First-principles data

Q: What does HSE06@PBE give for a sheet of CdTeMoO6 in P-421m (1 layer)?
A: The ionization potential is 8.87 eV.

Task: estimate the LDA result for TiSiO₄ (010) in Pmc2₁ (15.3 Å thick film).
Answer: ionization potential 6.53 eV

Task: estimate the HSE result for a sheet of GaAl₂In₃Se₆ (remark: doubtful).
Answer: ionization potential 6.62 eV

Q: What does PBE+D3 give for monoclinic Ga₂O₃ (100) (17.9 Å thick film)?
A: The ionization potential is 7.06 eV.

Q: What does rev-vdW-DF2 give for a sheet of ordered Hf₀.₅Zr₀.₅S₂ in C2/m (2-layer stack)?
A: The ionization potential is 6.57 eV.

Q: What does r²SCAN give for the (100) surface of GeSiO4 in Cmmm (9.1 Å film)?
A: The ionization potential is 8.18 eV.

Task: estimate the rev-vdW-DF2 result for Cr substituting for W in a sheet of MoWSe4 (25% Cr) (remark: doubtful).
Answer: ionization potential 5.44 eV

Q: What does HSE give for ordered Hg₀.₅Zn₀.₅Se (112̄0) in P3m1 (8.3 Å thick film)?
A: The ionization potential is 6.21 eV.

Q: What does GGA-PBE give for a (001) slab of galena (PbS) in Fm3̄m (8.9 Å thick film)?
A: The ionization potential is 4.35 eV.
Measurements on PbS (Fm-3m) find an ionisation energy of 5 eV (photoemission threshold).

Task: estimate the GGA-PBE result for the (100) surface of GaPO4 in I-4 (7.5 Å film).
Answer: ionization potential 8.46 eV

Task: estimate the GGA-PBE result for ordered Ga₀.₈Al₀.₂Sb (112̄0) in R3m (8.7 Å thick film).
Answer: ionization potential 4.46 eV

Task: estimate the PBE+D3(BJ) result for a sheet of BiSb3Se3Te3 in Cm (1 layer).
Answer: ionization potential 5.03 eV

Task: estimate the LDA result for the (11-20) surface of Ga2AlSbAs2 in P3m1 (4.1 Å film).
Answer: ionization potential 5.32 eV

Task: estimate the LDA result for a sheet of GeSb₂SeTe₃ in Cm (1L) (remark: doubtful).
Answer: ionization potential 4.73 eV

Q: What does GGA-PBEsol give for Cd₂MgPAs (112̄0) in P3m1 (8.4 Å thick film)?
A: The ionization potential is 4.50 eV.

Task: estimate the HSE06@PBE result for GaP (110) (7.8 Å thick film).
Answer: ionization potential 5.82 eV
Measurements on it find an ionisation energy of 5.98 eV (single crystal, (110) face, 1x1 surface).

Q: What does revPBE+D3(BJ) give for InN (112̄0) (7.1 Å thick film)?
A: The ionization potential is 5.26 eV.

Q: What does RPBE give for a (11-20) film of GeTe (thickness ≈ 13 Å, Cd substituted for the outermost Ge)?
A: The ionization potential is 4.57 eV.

Q: What does HSE06@PBE give for the (001) surface of ZnSeO4 in P2/c (4.8 Å film) (remark: doubtful: the cells may differ in a second way, such as a distortion that only some of them made, so their differences needn't come from the stated change)?
A: The ionization potential is 9.65 eV.

Task: estimate the GGA-PBE result for ordered In₀.₅Al₀.₅N (110) in I4̄2d (8.3 Å thick film).
Answer: ionization potential 5.22 eV

Task: estimate the GGA-PBE result for SnSi₂Ge₃ (010) in Imm2 (12.1 Å film with H-terminated surfaces).
Answer: ionization potential 4.25 eV

Task: estimate the WC result for the (11-20) surface of Pb2STe in R-3m (4.4 Å film).
Answer: ionization potential 4.75 eV

Q: What does rev-vdW-DF2 give for ordered InP₀.₄As₀.₆ (112̄0) in R3m (8.6 Å thick film)?
A: The ionization potential is 5.16 eV.

Q: What does GGA-PBEsol give for SnPb₂Se₂Te (010) in Imm2 (12.4 Å thick film)?
A: The ionization potential is 4.28 eV.